DFT results

r2SCAN run on ScGaAl2N4 (space group P3m1, no. 156), uniaxially strained by -1% along [0001] finished: volume = 11.6 Å³ per atom
r2SCAN run on Nb3CuRh2 (space group C2/m) finished: density = 9.864 g/cm³, mean distance to the nearest neighbour = 2.737 Å, lattice constant a = 9.676 Å, lattice constant b = 5.598 Å, lattice constant c = 7.564 Å, β of the conventional cell = 115.7 °
PBEsol run on ordered Li2S0.5Se0.5 (space group R-3m, no. 166) finished: static permittivity = 7.7
PBEsol run on CaZn3Se4 (space group P-43m, no. 215) finished: energy of formation = -0.86 eV per atom
HSE06 run on PbSnSeTe (space group Amm2, no. 38), +1% isotropic strain within the (010) plane finished: calculated smallest direct gap = 0.859 eV
DD-r2SCANH run on ZrSnS3Se (space group P3m1, no. 156) finished: calculated smallest direct gap = 2.181 eV
BEEF-vdW run on V4WOs (space group Cmmm, no. 65) finished: volume = 13.9 Å³ per atom
HSE06 run on VTl2F4 (space group I4/mmm) finished: elastic constant C11 = 99.23 GPa, elastic constant C12 = 25.54 GPa, elastic constant C13 = 23.64 GPa, elastic constant C33 = 44.74 GPa, elastic constant C44 = -2.49 GPa, largest spin moment on one atom = 2.426 μB
OFR2 run on ScNbGa (space group P4/nmm, no. 129) finished: density of states within about 0.2 eV of the Fermi level = 0.498 states/eV per atom
PET-MAD-S 1.6 (machine-learned potential) run on Ge7C (space group Amm2, no. 38) (remark: without LO-TO splitting) finished: top optical phonon = 544 cm⁻¹
TASK run on GaAsS4 (space group I-4, no. 82) (remark: doubtful) finished: hole mass (harmonic mean over directions) = 1.077 m_e
PBEsol run on K2ScSbTe3S (space group Pm, no. 6) (remark: without LO-TO splitting) finished: top optical phonon = 242 cm⁻¹
PBEsol run on CaAg2La (space group Fm-3m, no. 225) finished: density of states within about 0.2 eV of the Fermi level = 0.745 states/eV per atom, mean Fermi velocity = 4.390 10⁵ m/s, shear modulus (Hill average) = 21.24 GPa, Young's modulus (Hill average) = 56.20 GPa, elastic constant C11 = 74.31 GPa, elastic constant C12 = 42.32 GPa
optPBE-vdW run on Ti2NiAl8 (space group P4/mmm) finished: density of states within about 0.4 eV of the Fermi level = 0.495 states/eV per atom
HISS run on SrAl2PtPb (space group Fmm2, no. 42) finished: density of states within about 0.4 eV of the Fermi level = 0.273 states/eV per atom
PBEsol run on Au2ZnGeS4 (space group I-4, no. 82) finished: calculated band gap = 0.00 eV